Compound & Case & Theory & Remark & C_Q (e²qQ/h) of ¹¹⁵In [MHz] & Asymmetry parameter η of the electric field gradient tensor \\
\hline
amorphous InGaZnO4 & In atom (bonded to 5 O at 2.06 to 2.34 Å), defect-free, quenched sample 5 & DFT (r2SCAN) & such values missed their lab check, which had only other elements; a learned potential made the glass & 195 & 0.40 \\